Calculated properties

Task: estimate the r2SCAN result for NiRh2S4 in Imma.
Answer: free-carrier plasma energy without interband screening 3.30 eV, lowest bare plasma energy over all polarisations 2.92 eV, lowest plasmon excitation energy 22.32 eV, solar absorptance at zero transmittance 46 %, daylight transmittance of a 10 nm film 32 % and hyperbolic window width 0.00 eV

Task: estimate the r2SCAN result for HfTa2Cr8Al in P3m1.
Answer: free-carrier plasma energy without interband screening 3.21 eV, lowest bare plasma energy over all polarisations 3.13 eV, lowest plasmon excitation energy 20.74 eV, solar absorptance at zero transmittance 38 %, daylight transmittance of a 10 nm film 12 % and hyperbolic window width 0.00 eV

Q: What does r2SCAN give for ZrCu7In5 in Imm2?
A: The free-carrier plasma energy without interband screening is 4.42 eV, the lowest bare plasma energy over all polarisations is 4.00 eV, the lowest plasmon excitation energy is 12.70 eV, the plasmonic quality factor −ε_1/ε_2 at 633 nm is 0.17, the solar absorptance at zero transmittance is 36 % and the daylight transmittance of a 10 nm film is 23 %.

Q: What does r2SCAN give for MnRuPdAl in F-43m?
A: The free-carrier plasma energy without interband screening is 3.59 eV, the lowest plasmon excitation energy is 17.80 eV, the solar absorptance at zero transmittance is 45 %, the daylight transmittance of a 10 nm film is 23 % and the mean imaginary dielectric constant ε₂ due to interband transitions at wavelengths of 800 to 2500 nm is 34.

Task: estimate the r2SCAN result for La4Au2N in I4/mmm.
Answer: free-carrier plasma energy without interband screening 3.01 eV, lowest bare plasma energy over all polarisations 1.43 eV, lowest plasmon excitation energy 11.25 eV, plasmonic quality factor −ε_1/ε_2 at 633 nm 0.11, solar absorptance at zero transmittance 47 % and daylight transmittance of a 10 nm film 35 %

Q: What does r2SCAN give for ScNi4Ga2 in Fmmm?
A: The free-carrier plasma energy without interband screening is 4.12 eV, the lowest bare plasma energy over all polarisations is 3.58 eV, the lowest plasmon excitation energy is 15.75 eV, the plasmonic quality factor −ε_1/ε_2 at 633 nm is 0.16, the solar absorptance at zero transmittance is 39 % and the daylight transmittance of a 10 nm film is 32 %.

Task: estimate the r2SCAN result for La5ScZn6 in Immm.
Answer: free-carrier plasma energy without interband screening 3.02 eV, lowest bare plasma energy over all polarisations 2.85 eV, lowest plasmon excitation energy 11.94 eV, plasmonic quality factor −ε_1/ε_2 at 633 nm 0.16, solar absorptance at zero transmittance 38 % and daylight transmittance of a 10 nm film 22 %

Task: estimate the r2SCAN result for Cu2PdGe in Fmmm.
Answer: free-carrier plasma energy without interband screening 6.37 eV, lowest bare plasma energy over all polarisations 5.41 eV, lowest plasmon excitation energy 16.61 eV, plasmonic quality factor −ε_1/ε_2 at 633 nm 0.66, solar absorptance at zero transmittance 32 % and daylight transmittance of a 10 nm film 33 %

Q: What does r2SCAN give for SrLa2Ag3 in P4/mmm?
A: The free-carrier plasma energy without interband screening is 4.27 eV, the lowest bare plasma energy over all polarisations is 3.47 eV, the lowest plasmon excitation energy is 10.55 eV, the plasmonic quality factor −ε_1/ε_2 at 633 nm is 0.34, the solar absorptance at zero transmittance is 42 % and the daylight transmittance of a 10 nm film is 43 %.

Q: What does r2SCAN give for Au5Zn3In in P6_3/mcm?
A: The free-carrier plasma energy without interband screening is 6.64 eV, the lowest bare plasma energy over all polarisations is 6.54 eV, the lowest plasmon excitation energy is 11.41 eV, the plasmonic quality factor −ε_1/ε_2 at 633 nm is 1.2, the solar absorptance at zero transmittance is 20 % and the daylight transmittance of a 10 nm film is 24 %.

Q: What does r2SCAN give for Sc6WBi2 in P-62m?
A: The free-carrier plasma energy without interband screening is 1.11 eV, the lowest bare plasma energy over all polarisations is 0.89 eV, the lowest plasmon excitation energy is 14.27 eV, the plasmonic quality factor −ε_1/ε_2 at 633 nm is 0.12, the solar absorptance at zero transmittance is 49 % and the daylight transmittance of a 10 nm film is 31 %.

Q: What does r2SCAN give for Mg4RhAu in C2/m?
A: The free-carrier plasma energy without interband screening is 5.67 eV, the lowest bare plasma energy over all polarisations is 5.17 eV, the lowest plasmon excitation energy is 10.12 eV, the plasmonic quality factor −ε_1/ε_2 at 633 nm is 0.30, the solar absorptance at zero transmittance is 32 % and the daylight transmittance of a 10 nm film is 26 %.

Q: What does r2SCAN+rVV10 give for Sn2SbSe6 in C2/m?
A: The free-carrier plasma energy without interband screening is 2.09 eV, the lowest bare plasma energy over all polarisations is 1.06 eV, the lowest plasmon excitation energy is 0.76 eV, the threshold photon energy ħω_ib for interband absorption is 0.92 eV, the transparency bandwidth above the plasmon resonance is 0.16 eV and the solar absorptance at zero transmittance is 69 %.

Task: estimate the r2SCAN result for CaPd6Sb in P4/mmm.
Answer: free-carrier plasma energy without interband screening 3.91 eV, lowest bare plasma energy over all polarisations 3.62 eV, lowest plasmon excitation energy 9.95 eV, plasmonic quality factor −ε_1/ε_2 at 633 nm 0.16, solar absorptance at zero transmittance 40 % and daylight transmittance of a 10 nm film 21 %

Task: estimate the r2SCAN result for Yb3Ag2 in P4/mbm.
Answer: free-carrier plasma energy without interband screening 2.60 eV, lowest bare plasma energy over all polarisations 2.47 eV, lowest plasmon excitation energy 8.47 eV, plasmonic quality factor −ε_1/ε_2 at 633 nm 0.83, solar absorptance at zero transmittance 30 % and daylight transmittance of a 10 nm film 33 %

Task: estimate the r2SCAN+rVV10 result for BaSr3Ni in I4mm.
Answer: free-carrier plasma energy without interband screening 1.65 eV, lowest bare plasma energy over all polarisations 1.57 eV, lowest plasmon excitation energy 5.47 eV, plasmonic quality factor −ε_1/ε_2 at 633 nm 0.52, solar absorptance at zero transmittance 40 % and daylight transmittance of a 10 nm film 42 %

Q: What does r2SCAN give for MoIr2Zn2 in Cmmm?
A: The free-carrier plasma energy without interband screening is 6.07 eV, the lowest bare plasma energy over all polarisations is 5.25 eV, the lowest plasmon excitation energy is 13.66 eV, the plasmonic quality factor −ε_1/ε_2 at 633 nm is 0.14, the solar absorptance at zero transmittance is 36 % and the daylight transmittance of a 10 nm film is 16 %.

Q: What does r2SCAN give for CaRuIrB2 in I-4m2?
A: The free-carrier plasma energy without interband screening is 3.94 eV, the lowest bare plasma energy over all polarisations is 2.69 eV, the lowest plasmon excitation energy is 14.56 eV, the threshold photon energy ħω_ib for interband absorption is 0.68 eV, the solar absorptance at zero transmittance is 62 % and the daylight transmittance of a 10 nm film is 41 %.

Q: What does r2SCAN give for Pt5SnGe in P4/mmm?
A: The free-carrier plasma energy without interband screening is 2.73 eV, the lowest bare plasma energy over all polarisations is 2.62 eV, the lowest plasmon excitation energy is 20.91 eV, the plasmonic quality factor −ε_1/ε_2 at 633 nm is 0.09, the solar absorptance at zero transmittance is 39 % and the daylight transmittance of a 10 nm film is 15 %.

Task: estimate the r2SCAN result for NdPd2As2 in I4/mmm.
Answer: free-carrier plasma energy without interband screening 4.43 eV, lowest bare plasma energy over all polarisations 4.10 eV, lowest plasmon excitation energy 14.44 eV, solar absorptance at zero transmittance 46 %, daylight transmittance of a 10 nm film 33 % and hyperbolic window width 0.00 eV

Task: estimate the r2SCAN result for YZnGa in P-6m2.
Answer: free-carrier plasma energy without interband screening 5.20 eV, lowest bare plasma energy over all polarisations 4.74 eV, lowest plasmon excitation energy 14.03 eV, plasmonic quality factor −ε_1/ε_2 at 633 nm 0.34, solar absorptance at zero transmittance 45 % and daylight transmittance of a 10 nm film 40 %

Q: What does r2SCAN give for Sr3AuZn in Pmmn?
A: The free-carrier plasma energy without interband screening is 3.02 eV, the lowest bare plasma energy over all polarisations is 2.69 eV, the lowest plasmon excitation energy is 8.10 eV, the plasmonic quality factor −ε_1/ε_2 at 633 nm is 1.4, the solar absorptance at zero transmittance is 33 % and the daylight transmittance of a 10 nm film is 59 %.

Task: estimate the r2SCAN result for Y3Ni4Zn4 in Immm.
Answer: free-carrier plasma energy without interband screening 3.55 eV, lowest bare plasma energy over all polarisations 2.78 eV, lowest plasmon excitation energy 13.63 eV, plasmonic quality factor −ε_1/ε_2 at 633 nm 0.41, solar absorptance at zero transmittance 33 % and daylight transmittance of a 10 nm film 22 %

Q: What does r2SCAN give for Ba2PtZn6 in P-3m1?
A: The free-carrier plasma energy without interband screening is 4.27 eV, the lowest bare plasma energy over all polarisations is 4.11 eV, the lowest plasmon excitation energy is 10.30 eV, the plasmonic quality factor −ε_1/ε_2 at 633 nm is 0.52, the solar absorptance at zero transmittance is 35 % and the daylight transmittance of a 10 nm film is 29 %.